Computed values

With PBE0+D3(BJ)-ATM, we obtain for Sr3Zr2TiO9 in Cmmm a calculated band gap of 4.88 eV.